{"formula": "HfTi3CN2", "sg": "P1", "xc": "HSE06 hybrid DFT", "remark": "doubtful: it includes the strain energy of another functional's geometry", "excess enthalpy over a mechanical mixture of P1 Hf4CN2 and P1 Ti4CN2 [meV/atom]": 27.54}
{"formula": "Sr3ZnIn", "sg": "No. 63", "case": "(001) surface, 8.5 Å thick", "xc": "TM", "density of electronic states g(E) within roughly 0.2 eV on either side of the Fermi level [states/eV per atom]": 0.845}
{"formula": "BaPdCl4", "sg": "No. 60", "case": "(010) surface, 6.2 Å thick", "xc": "r2SCAN+D3(BJ)", "γ_surf [J/m^2]": 0.33}
{"formula": "Ba2Ti5O9", "sg": "No. 123", "xc": "WC", "density of electronic states g(E) within roughly 0.4 eV on either side of the Fermi level [states/eV per atom]": 0.349}
{"formula": "Y2GaGe2", "sg": "No. 12", "xc": "r2SCAN meta-GGA", "V/N [Å^3/atom]": 21.5}
{"formula": "GaAl2P3", "sg": "Cmc21", "case": "(010) surface, 10.0 Å film", "xc": "DFT-LDA", "valence band maximum below the vacuum level [eV]": 5.51}
{"formula": "Ni3Au2In2", "sg": "No. 166", "case": "gallium at the indium position, dopant: Ga, 12.5%", "xc": "HSE06 hybrid DFT", "density of electronic states g(E) within roughly 0.4 eV on either side of the Fermi level [states/eV per atom]": 0.398}
{"formula": "Ir3Pt", "sg": "No. 123", "case": "neutral platinum monovacancy, 48-atom simulation cell", "xc": "TM", "density of electronic states g(E) within roughly 0.4 eV on either side of the Fermi level [states/eV per atom]": 1.068}